When BaFCl [P4/nmm] (on the lattice of PbFCl) is calculated with PBE, the mean distance to the nearest neighbour is 2.775 Å and the mean distance from the Ba site to its 4 nearest neighbours is 2.598 Å.
We ran PET-OMat-S (machine-learned potential) on Mg3Li2Au [P-3m1] (-0.75% biaxial strain in the (10-10) plane) and found that its volume is 18.1 Å³/atom.